First-principles data

Crystal; Symmetry; Theory; Result
YNiP; P6_3/mmc, no. 194; r2SCAN meta-GGA; "unscreened plasma energy of the conduction electrons 3.92 eV; lowest principal unscreened plasma frequency 2.90 eV; lowest plasmon energy 16.99 eV; fraction of incident sunlight absorbed by an opaque specimen 53 %; visible transmittance T_vis at a film thickness of 10 nm 43 %; width of the hyperbolic frequency range 0.00 eV"
GaBi; Cmcm, no. 63; r²SCAN+rVV10; "unscreened plasma energy of the conduction electrons 9.54 eV; lowest principal unscreened plasma frequency 8.67 eV; lowest plasmon energy 14.00 eV; localised surface plasmon Q factor (−ε1/ε2) for 633 nm light 1.9; fraction of incident sunlight absorbed by an opaque specimen 13 %; visible transmittance T_vis at a film thickness of 10 nm 16 %"
Sc7Sb; Fm-3m, no. 225; r2SCAN meta-GGA; "unscreened plasma energy of the conduction electrons 2.39 eV; lowest plasmon energy 13.71 eV; localised surface plasmon Q factor (−ε1/ε2) for 633 nm light 0.20; fraction of incident sunlight absorbed by an opaque specimen 43 %; visible transmittance T_vis at a film thickness of 10 nm 31 %; average interband dielectric loss factor ε″ over the 800–2500 nm band 37"
Mg2Zn2Al3; C2/m, no. 12; r2SCAN meta-GGA; "unscreened plasma energy of the conduction electrons 7.76 eV; lowest principal unscreened plasma frequency 6.28 eV; lowest plasmon energy 13.41 eV; localised surface plasmon Q factor (−ε1/ε2) for 633 nm light 0.72; fraction of incident sunlight absorbed by an opaque specimen 19 %; visible transmittance T_vis at a film thickness of 10 nm 11 %"
NiAl8; I4/mmm, no. 139; r2SCAN meta-GGA; "unscreened plasma energy of the conduction electrons 8.26 eV; lowest principal unscreened plasma frequency 7.81 eV; lowest plasmon energy 16.39 eV; localised surface plasmon Q factor (−ε1/ε2) for 633 nm light 1.0; fraction of incident sunlight absorbed by an opaque specimen 18 %; visible transmittance T_vis at a film thickness of 10 nm 11 %"
La3CuAu2; Cmmm, no. 65; r2SCAN meta-GGA; "unscreened plasma energy of the conduction electrons 4.96 eV; lowest principal unscreened plasma frequency 4.76 eV; lowest plasmon energy 11.09 eV; localised surface plasmon Q factor (−ε1/ε2) for 633 nm light 0.18; fraction of incident sunlight absorbed by an opaque specimen 39 %; visible transmittance T_vis at a film thickness of 10 nm 31 %"
SrMg11Pt; C2/m, no. 12; r2SCAN meta-GGA; "unscreened plasma energy of the conduction electrons 4.72 eV; lowest principal unscreened plasma frequency 4.45 eV; lowest plasmon energy 10.69 eV; localised surface plasmon Q factor (−ε1/ε2) for 633 nm light 1.3; fraction of incident sunlight absorbed by an opaque specimen 21 %; visible transmittance T_vis at a film thickness of 10 nm 28 %"
Sr2Ir5Ga4; Fmmm, no. 69; r2SCAN meta-GGA; "unscreened plasma energy of the conduction electrons 3.34 eV; lowest principal unscreened plasma frequency 2.10 eV; lowest plasmon energy 12.75 eV; localised surface plasmon Q factor (−ε1/ε2) for 633 nm light 0.47; fraction of incident sunlight absorbed by an opaque specimen 41 %; visible transmittance T_vis at a film thickness of 10 nm 38 %"
V8Pt; I4/mmm, no. 139; r2SCAN meta-GGA; "unscreened plasma energy of the conduction electrons 4.60 eV; lowest principal unscreened plasma frequency 4.03 eV; lowest plasmon energy 10.55 eV; localised surface plasmon Q factor (−ε1/ε2) for 633 nm light 0.19; fraction of incident sunlight absorbed by an opaque specimen 35 %; visible transmittance T_vis at a film thickness of 10 nm 19 %"
ZrAuZnSn; Pmmm, no. 47; r2SCAN meta-GGA; "unscreened plasma energy of the conduction electrons 4.82 eV; lowest principal unscreened plasma frequency 4.26 eV; lowest plasmon energy 13.89 eV; fraction of incident sunlight absorbed by an opaque specimen 46 %; visible transmittance T_vis at a film thickness of 10 nm 19 %; width of the hyperbolic frequency range 0.00 eV"
LaNi2Si2; P4/nmm; r2SCAN meta-GGA; "unscreened plasma energy of the conduction electrons 4.35 eV; lowest principal unscreened plasma frequency 2.90 eV; lowest plasmon energy 15.42 eV; fraction of incident sunlight absorbed by an opaque specimen 44 %; visible transmittance T_vis at a film thickness of 10 nm 34 %; width of the hyperbolic frequency range 0.00 eV"
Zr2TiRh2In3; Amm2, no. 38; r2SCAN meta-GGA; "unscreened plasma energy of the conduction electrons 3.19 eV; lowest principal unscreened plasma frequency 2.22 eV; lowest plasmon energy 13.53 eV; localised surface plasmon Q factor (−ε1/ε2) for 633 nm light 0.09; fraction of incident sunlight absorbed by an opaque specimen 41 %; visible transmittance T_vis at a film thickness of 10 nm 21 %"
ZrNbCo; Fddd, no. 70; r2SCAN meta-GGA; "unscreened plasma energy of the conduction electrons 2.79 eV; lowest principal unscreened plasma frequency 2.45 eV; lowest plasmon energy 10.23 eV; localised surface plasmon Q factor (−ε1/ε2) for 633 nm light 0.15; fraction of incident sunlight absorbed by an opaque specimen 35 %; visible transmittance T_vis at a film thickness of 10 nm 17 %"
TiMo2Ga2; P4/mbm, no. 127; r2SCAN meta-GGA; "unscreened plasma energy of the conduction electrons 2.14 eV; lowest principal unscreened plasma frequency 1.96 eV; lowest plasmon energy 19.50 eV; fraction of incident sunlight absorbed by an opaque specimen 47 %; visible transmittance T_vis at a film thickness of 10 nm 21 %; width of the hyperbolic frequency range 0.00 eV"
Cu2CoTe3; C2/m, no. 12; r2SCAN meta-GGA; "unscreened plasma energy of the conduction electrons 2.61 eV; lowest principal unscreened plasma frequency 1.55 eV; lowest plasmon energy 16.92 eV; fraction of incident sunlight absorbed by an opaque specimen 52 %; visible transmittance T_vis at a film thickness of 10 nm 38 %; width of the hyperbolic frequency range 0.00 eV"
MgAg3Ga3; R-3; r2SCAN meta-GGA; "unscreened plasma energy of the conduction electrons 5.18 eV; lowest principal unscreened plasma frequency 4.88 eV; lowest plasmon energy 11.89 eV; fraction of incident sunlight absorbed by an opaque specimen 37 %; visible transmittance T_vis at a film thickness of 10 nm 12 %; width of the hyperbolic frequency range 0.00 eV"